copper aluminum sulfide (CuAlS2) [P21/c] by DFT-r2SCAN → formation enthalpy -0.81 eV per atom
La3CrAs5 [P63/mcm] by DFT-PBE → formation enthalpy -1.04 eV per atom
Ba5P2Pb [C2/c] by r²SCAN+rVV10 → formation enthalpy -1.06 eV per atom
potassium monoxide (K2O) [Fd-3m] by DFT-HSE06 → formation enthalpy -0.88 eV per atom [experiment: K2O (cubic, Fm-3m): formation enthalpy -363.2 kJ/mol, or -1.255 eV/atom (298.15 K)]